RuSi [No. 221], V dissolved, element-rich limits at μ_i = μ_i(pure element) or where a vacancy formation energy reaches zero, other compounds neglected / r2SCAN meta-GGA (remark: this method missed its lab check; the lone guest isn't fully relaxed; this route is in doubt) / Ru-rich equilibrium activation enthalpy of diffusion via V_Ru, with its most stable site as the zero of energy 4.48 eV / equilibrium activation energy Q for diffusion via Si vacancies in the Ru-rich limit, measured from its lowest-energy site 3.93 eV / equilibrium activation energy Q for diffusion via Ru vacancies in the Si-rich limit, measured from its lowest-energy site 4.21 eV / Si-rich equilibrium activation enthalpy of diffusion via V_Si, with its most stable site as the zero of energy 4.74 eV
RuAl [No. 221], Zr dissolved, element-rich limits at μ_i = μ_i(pure element) or where a vacancy formation energy reaches zero, other compounds neglected / r2SCAN meta-GGA (remark: this method missed its lab check; this route is in doubt) / Ru-rich equilibrium activation enthalpy of diffusion via V_Ru, with its most stable site as the zero of energy 5.70 eV / equilibrium activation energy Q for diffusion via Al vacancies in the Ru-rich limit, measured from its lowest-energy site 5.65 eV / equilibrium activation energy Q for diffusion via Ru vacancies in the Al-rich limit, measured from its lowest-energy site 2.46 eV / Al-rich equilibrium activation enthalpy of diffusion via V_Al, with its most stable site as the zero of energy 8.11 eV
Ru2Al3 [No. 139], V dissolved, element-rich limits at μ_i = μ_i(pure element) or where a vacancy formation energy reaches zero, other compounds neglected / r2SCAN meta-GGA (remark: this method missed its lab check; this route is in doubt) / Ru-rich equilibrium activation enthalpy of diffusion via V_Ru, with its most stable site as the zero of energy 7.92 eV / equilibrium activation energy Q for diffusion via Ru vacancies in the Al-rich limit, measured from its lowest-energy site 3.70 eV
RuTi [No. 221], Zr dissolved, element-rich limits at μ_i = μ_i(pure element) or where a vacancy formation energy reaches zero, other compounds neglected / PBEsol on r2SCAN geometries (remark: the same calculation in r2SCAN missed its lab check; may not be converged with the cell's size; this route is in doubt) / Ru-rich equilibrium activation enthalpy of diffusion via V_Ru, with its most stable site as the zero of energy 10.19 eV / equilibrium activation energy Q for diffusion via Ru vacancies in the Ti-rich limit, measured from its lowest-energy site 5.66 eV